Simulation summary

1. Hf4AlGe (hafnium aluminum germanide) in P4/mcc: r2SCAN meta-GGA Re(ε) at 633 nm 4.5, Im(ε) at 633 nm 14
2. La7Co2Sn3 intermetallic in Cmmm: r2SCAN meta-GGA Re(ε) at 633 nm 2.3, Im(ε) at 633 nm 20
3. ZrRh2Cu intermetallic in P4/mmm: r2SCAN meta-GGA Re(ε) at 633 nm 23, Im(ε) at 633 nm 26
4. Sc6InAs2Se3 in C2/m: r2SCAN meta-GGA Re(ε) at 633 nm 1.7, Im(ε) at 633 nm 11